Simulation summary

When the point defect Si_P in tetragonal BaMg2P2 in No. 139 (1-in-18 replacement) is calculated with r²SCAN, the ΔE_sub is 2.71 eV.

When Ag substituting for Ni in ScNi2B in P3212 (1 in 18) is calculated with optB88-vdW (remark: doubtful: it includes the strain energy of another functional's geometry), the ΔE_sub is 1.65 eV.

We ran DFT-LDA on the point defect Pb_Si in wurtz-stannite MgCu2SiS4 (1-in-4 replacement) (remark: doubtful: it includes the strain energy of another functional's geometry) and found that its ΔE_sub is 2.24 eV.

When the point defect Ga_Sn in trigonal HfZr2SnSe8 in No. 164 (1-in-4 replacement) is calculated with rVV10, the ΔE_sub is 0.44 eV.

When the point defect S_Se (site 5 of 7) in monoclinic W3MoSe7Te in No. 6 (1-in-28 replacement) is calculated with rVV10, the ΔE_sub is -0.61 eV.

When the point defect Cu_Zn in orthorhombic Pt5PdZn2 in No. 55 (1-in-8 replacement) is calculated with HSE (remark: doubtful: it includes the strain energy of another functional's geometry), the ΔE_sub is 1.17 eV.

We ran DFT-LDA on the point defect N_O in tetragonal CsRb2IrO4 in No. 119 (1-in-16 replacement) (remark: doubtful: it includes the strain energy of another functional's geometry) and found that its ΔE_sub is 2.97 eV.

We ran r²SCAN on the point defect Sn_Mo in trigonal molybdenum mononitride in No. 156 (1-in-18 replacement) and found that its ΔE_sub is 3.46 eV.

We ran r2SCAN+D3(BJ) on the point defect K_Ba (5-fold site) in hexagonal Ba5Al6 in No. 187 (1-in-15 replacement) and found that its ΔE_sub is 0.96 eV.

We ran r2SCAN+rVV10 on the point defect Cd_Si in CdI2-type silicon(IV) sulfide (1-in-9 replacement) and found that its ΔE_sub is 2.74 eV.

When N substituting for O (3-fold site) in MgRh2BiO6 in R3 (1 in 24) is calculated with GGA-PBEsol, the ΔE_sub is 2.84 eV.

We ran GGA-PBEsol on the point defect Bi_Ge in tetragonal YGeS in No. 139 (1-in-10 replacement) (remark: doubtful) and found that its ΔE_sub is -0.05 eV.

When the point defect Sc_La in tetragonal La2RuPt3P4 in No. 115 (1-in-8 replacement) is calculated with PET-OMAD-S (machine-learned potential), the ΔE_sub is 1.08 eV.

When the point defect Br_Se (site 4 of 4) in trigonal Zr3S2Se4 in No. 156 (1-in-16 replacement) is calculated with DFT-LDA (remark: doubtful: it includes the strain energy of another functional's geometry), the ΔE_sub is -0.72 eV.

When the point defect Cd_Ga (4-fold site) in monoclinic MgZnGa4O8 in No. 12 (1-in-8 replacement) is calculated with HSE (remark: doubtful: it includes the strain energy of another functional's geometry), the ΔE_sub is 4.47 eV.

When the point defect P_C in hexagonal V4SnC2Se in No. 187 (1-in-8 replacement) is calculated with r2SCAN-L (remark: doubtful: it includes the strain energy of another functional's geometry), the ΔE_sub is 0.43 eV.

When the point defect P_O in rhombohedral Sr3CaIrO6 in No. 167 (1-in-24 replacement) is calculated with vdW-DF-cx (remark: doubtful: it includes the strain energy of another functional's geometry), the ΔE_sub is 5.39 eV.

When the point defect Sb_Se (site 3 of 3) in monoclinic Hf2SnSSe5 in No. 8 (1-in-30 replacement) is calculated with r2SCAN+D3(BJ) (remark: doubtful), the ΔE_sub is 2.44 eV.

When N substituting for O in CaCuO2 in P4/mmm (1 in 16) is calculated with HSE, the ΔE_sub is 4.76 eV.

When P substituting for Te in CsTe in Pbam (1 in 16) is calculated with GGA-PBEsol, the ΔE_sub is 1.83 eV.

We ran PET-OMat-S (machine-learned potential) on the point defect Zn_Si (site 1 of 2) in α-trisilicon tetranitride (1-in-12 replacement) and found that its ΔE_sub is 6.06 eV.

We ran GGA-PBEsol on the point defect Br_O (next to 1 Fe) in orthorhombic K2NaFeO3 in No. 67 (1-in-12 replacement) and found that its ΔE_sub is 1.41 eV.

When Y substituting for Ta in TaSn3SSe7 in P3m1 (1 in 4) is calculated with OFR2 (remark: doubtful: it includes the strain energy of another functional's geometry), the ΔE_sub is -3.13 eV.

We ran GGA-PBEsol on the point defect Zn_Ni in cubic Cr3Ni in No. 223 (1-in-8 replacement) and found that its ΔE_sub is 0.47 eV.